Computed values

| compound | symmetry | method | density [g/cm³] | cohesive energy [eV/atom] | states at Fermi level [per eV per atom] |
|---|---|---|---|---|---|
| LaAcTi2O6 | R32 | r2SCAN meta-GGA | 7.32 | 6.89 | 0.333 |